Task: estimate the r2SCAN+rVV10 result for CH₄ on Si-H-terminated α-cristobalite SiO₂(101) (4.9 Si-H per nm²) (coverage 0.61 per nm², intact).
Answer: deformation energy of the surface 0.00 eV, deformation energy of the adsorbate 0.00 eV, interaction energy of the deformed adsorbate and surface -0.14 eV, nonlocal dispersion term of the adsorption energy -0.09 eV, zero-point energy change on adsorption 0.03 eV and highest harmonic wavenumber of the adsorbate 3152 cm-1

Task: estimate the r2SCAN+rVV10 result for N-(trimethylsilyl)dimethylamine on clean Ni(100) (coverage 1.04 per nm², intact).
Answer: deformation energy of the surface 0.21 eV, deformation energy of the adsorbate 0.24 eV, interaction energy of the deformed adsorbate and surface -1.92 eV and nonlocal dispersion term of the adsorption energy -0.67 eV